Na3N (space group P6/mmm) by r2SCAN => absorption of a small sphere in water (400 to 700 nm) 17 μm²/μm³, absorption of a small sphere in water (700 to 1350 nm) 7.0 μm²/μm³
Ca₂Pt₂Ga (space group #71) by r2SCAN => absorption of a small sphere in water (400 to 700 nm) 24 μm²/μm³, absorption of a small sphere in water (700 to 1350 nm) 9.0 μm²/μm³